Relaxed structures from a DFT study of these cases:
- atomic O on the Ni-terminated δ-Ni2Si(100) surface; axes b < a < c, 1.9 O atoms/nm²
- subsurface interstitial O under the Ni-terminated δ-Ni2Si(100) surface; axes b < a < c, 1.9 O atoms/nm²
- inward diffusion of O at the Ni-terminated δ-Ni2Si(100) surface; axes b < a < c, 1.9 O atoms/nm²
- outward diffusion of O at the Ni-terminated δ-Ni2Si(100) surface; axes b < a < c, 1.9 O atoms/nm²
- the transition state for diffusion of O into the Ni-terminated δ-Ni2Si(100) surface; axes b < a < c, 1.9 O atoms/nm²

They can include metastable forms, forms that only their symmetry keeps from distorting, and reference structures, such as a clean host or a free molecule. Many lattices were held, and may come from another functional. Learned potentials proposed many of the starting structures, and made any amorphous part.

A slab (40 Ni, 1 O and 20 Si atoms), relaxed in rev-vdW-DF2 with the first 24 atoms held:
61
Lattice="7.9554 0 0 -3.4654 6.5672 0 0 0 25.6" pbc="T T F"
Ni 0.833 1.489 5.5
Ni -0.9 4.773 5.5
Ni 3.056 2.662 6.145
Ni 1.323 5.945 6.145
Si 6.811 0.446 6.372
Si 5.078 3.729 6.372
Si 2.833 0.446 6.732
Si 1.101 3.729 6.732
Ni -0.922 2.662 6.958
Ni -2.655 5.945 6.958
Ni 4.811 1.489 7.603
Ni 3.078 4.773 7.603
Ni 1.412 1.794 8.006
Ni -0.321 5.078 8.006
Ni 7.145 0.622 8.652
Ni 5.412 3.905 8.652
Si 3.39 2.838 8.878
Si 1.657 6.122 8.878
Si -0.588 2.838 9.238
Si -2.321 6.122 9.238
Ni 3.167 0.622 9.464
Ni 1.434 3.905 9.464
Ni 5.39 1.794 10.109
Ni 3.657 5.078 10.109
Ni 0.8 1.466 10.535
Ni -0.914 4.728 10.567
Ni 1.309 5.963 11.034
Ni 3.033 2.643 11.162
Si 6.781 0.429 11.418
Si 5.092 3.708 11.453
Si 1.019 3.623 11.69
Si 2.825 0.425 11.789
Ni -2.665 5.984 11.996
Ni -0.948 2.625 12.095
Ni 4.768 1.415 12.649
Ni 3.338 4.677 12.603
O 1.289 4.867 12.942
Ni 1.351 1.758 13.089
Ni -0.729 5.037 13.151
Ni 7.1 0.54 13.68
Ni 5.311 3.749 13.789
Si 3.29 2.749 14.006
Si 1.676 6.127 14.135
Si -0.714 2.698 14.432
Si -2.465 5.977 14.412
Ni 3.074 0.503 14.54
Ni 1.294 3.72 14.781
Ni 3.502 4.981 15.138
Ni 5.275 1.675 15.177
Ni 0.813 1.371 15.638
Ni -0.974 4.654 15.721
Ni 2.96 2.511 16.246
Ni 1.176 5.772 16.287
Si 2.715 0.309 16.877
Ni -1.014 2.478 16.859
Si 4.94 3.56 16.938
Ni -2.797 5.823 16.853
Si 6.603 0.25 16.992
Si 1.006 3.553 17.027
Ni 2.975 4.595 17.548
Ni 4.673 1.346 17.555

A slab (40 Ni, 1 O and 20 Si atoms), relaxed in rev-vdW-DF2 with the first 24 atoms held:
61
Lattice="7.9554 0 0 -3.4654 6.5672 0 0 0 25.6" pbc="T T F"
Ni 0.833 1.489 5.5
Ni -0.9 4.773 5.5
Ni 3.056 2.662 6.145
Ni 1.323 5.945 6.145
Si 6.811 0.446 6.372
Si 5.078 3.729 6.372
Si 2.833 0.446 6.732
Si 1.101 3.729 6.732
Ni -0.922 2.662 6.958
Ni -2.655 5.945 6.958
Ni 4.811 1.489 7.603
Ni 3.078 4.773 7.603
Ni 1.412 1.794 8.006
Ni -0.321 5.078 8.006
Ni 7.145 0.622 8.652
Ni 5.412 3.905 8.652
Si 3.39 2.838 8.878
Si 1.657 6.122 8.878
Si -0.588 2.838 9.238
Si -2.321 6.122 9.238
Ni 3.167 0.622 9.464
Ni 1.434 3.905 9.464
Ni 5.39 1.794 10.109
Ni 3.657 5.078 10.109
Ni -1.019 4.858 10.454
Ni 0.777 1.48 10.611
Ni 3.14 2.596 11.095
Ni 1.329 5.954 11.118
Si 6.775 0.353 11.49
Si 5.058 3.701 11.52
Si 2.768 0.437 11.725
Si 1.355 3.604 11.798
O -0.201 4.108 12.037
Ni -2.68 5.934 12.149
Ni -1.055 2.417 12.224
Ni 4.663 1.411 12.735
Ni 3.055 4.747 12.703
Ni 1.436 1.737 13.168
Ni -0.476 5.4 13.403
Ni 7.128 0.557 13.814
Ni 5.379 3.88 13.807
Si 3.372 2.844 14.137
Si 1.641 6.121 14.099
Si -0.667 2.765 14.533
Si -2.399 6.092 14.531
Ni 1.355 3.878 14.633
Ni 3.096 0.681 14.806
Ni 5.334 1.741 15.223
Ni 3.566 5.028 15.221
Ni 0.849 1.515 15.749
Ni -0.92 4.741 15.81
Ni 1.219 5.903 16.321
Ni 2.981 2.646 16.361
Ni -2.749 5.929 16.916
Si 6.651 0.369 16.995
Ni -0.999 2.599 16.958
Si 1.031 3.701 16.977
Si 4.957 3.674 17.04
Si 2.751 0.426 17.064
Ni 4.724 1.449 17.623
Ni 2.986 4.742 17.623

A slab (40 Ni, 1 O and 20 Si atoms), relaxed in rev-vdW-DF2 with the first 24 atoms held:
61
Lattice="7.9554 0 0 -3.4654 6.5672 0 0 0 25.6" pbc="T T F"
Ni 0.833 1.489 5.5
Ni -0.9 4.773 5.5
Ni 3.056 2.662 6.145
Ni 1.323 5.945 6.145
Si 6.811 0.446 6.372
Si 5.078 3.729 6.372
Si 2.833 0.446 6.732
Si 1.101 3.729 6.732
Ni -0.922 2.662 6.958
Ni -2.655 5.945 6.958
Ni 4.811 1.489 7.603
Ni 3.078 4.773 7.603
Ni 1.412 1.794 8.006
Ni -0.321 5.078 8.006
Ni 7.145 0.622 8.652
Ni 5.412 3.905 8.652
Si 3.39 2.838 8.878
Si 1.657 6.122 8.878
Si -0.588 2.838 9.238
Si -2.321 6.122 9.238
Ni 3.167 0.622 9.464
Ni 1.434 3.905 9.464
Ni 5.39 1.794 10.109
Ni 3.657 5.078 10.109
Ni 0.802 1.472 10.538
Ni -0.908 4.731 10.565
Ni 1.319 5.954 11.037
Ni 3.038 2.641 11.16
Si 6.777 0.427 11.422
Si 5.095 3.708 11.455
Si 1.034 3.635 11.698
Si 2.832 0.422 11.782
Ni -2.671 5.984 11.984
Ni -0.939 2.625 12.095
Ni 3.325 4.677 12.598
Ni 4.773 1.405 12.652
O 1.268 4.803 13.04
Ni 1.369 1.748 13.092
Ni -0.734 5.055 13.127
Ni 7.11 0.534 13.681
Ni 5.321 3.747 13.778
Si 3.312 2.742 14.032
Si 1.685 6.127 14.133
Si -0.704 2.689 14.432
Si -2.453 5.975 14.409
Ni 3.084 0.499 14.554
Ni 1.321 3.686 14.807
Ni 3.52 4.98 15.143
Ni 5.285 1.677 15.18
Ni 0.813 1.353 15.654
Ni -0.95 4.651 15.703
Ni 2.968 2.491 16.278
Ni 1.199 5.762 16.285
Si 2.739 0.288 16.891
Ni -1.005 2.49 16.856
Ni -2.768 5.798 16.859
Si 6.64 0.251 16.973
Si 4.938 3.542 16.96
Si 1.019 3.551 17.053
Ni 4.703 1.323 17.563
Ni 2.987 4.601 17.552

A slab (40 Ni, 1 O and 20 Si atoms), relaxed in rev-vdW-DF2 with the first 24 atoms held:
61
Lattice="7.9554 0 0 -3.4654 6.5672 0 0 0 25.6" pbc="T T F"
Ni 0.833 1.489 5.5
Ni -0.9 4.773 5.5
Ni 3.056 2.662 6.145
Ni 1.323 5.945 6.145
Si 6.811 0.446 6.372
Si 5.078 3.729 6.372
Si 2.833 0.446 6.732
Si 1.101 3.729 6.732
Ni -0.922 2.662 6.958
Ni -2.655 5.945 6.958
Ni 4.811 1.489 7.603
Ni 3.078 4.773 7.603
Ni 1.412 1.794 8.006
Ni -0.321 5.078 8.006
Ni 7.145 0.622 8.652
Ni 5.412 3.905 8.652
Si 3.39 2.838 8.878
Si 1.657 6.122 8.878
Si -0.588 2.838 9.238
Si -2.321 6.122 9.238
Ni 3.167 0.622 9.464
Ni 1.434 3.905 9.464
Ni 5.39 1.794 10.109
Ni 3.657 5.078 10.109
Ni 0.823 1.496 10.537
Ni -0.877 4.783 10.539
Ni 3.063 2.606 11.086
Ni 1.351 5.94 11.173
Si 6.813 0.474 11.39
Si 5.104 3.718 11.352
Si 2.836 0.43 11.738
Si 1.117 3.735 11.774
Ni -0.886 2.704 12.023
Ni -2.648 5.958 11.997
Ni 3.189 4.498 12.523
Ni 4.777 1.484 12.617
Ni 1.483 1.822 13.069
Ni -0.316 5.101 13.101
Ni 7.206 0.828 13.626
Ni 5.462 3.862 13.6
O 2.962 5.677 14.041
Si 3.442 2.797 14.104
Si 1.403 6.261 14.059
Si -2.369 6.112 14.29
Si -0.641 2.892 14.48
Ni 1.379 3.872 14.608
Ni 3.001 0.65 14.72
Ni 5.324 1.765 15.147
Ni 4.072 4.703 15.415
Ni 0.75 1.419 15.717
Ni -1.083 4.836 15.743
Ni 2.904 2.634 16.33
Ni 1.106 5.927 16.307
Ni -1.048 2.635 16.886
Si 0.954 3.713 16.895
Si 6.607 0.396 16.957
Si 2.68 0.46 17.021
Si 4.916 3.674 17.238
Ni -2.777 5.973 17.201
Ni 4.683 1.453 17.595
Ni 2.89 4.785 17.555
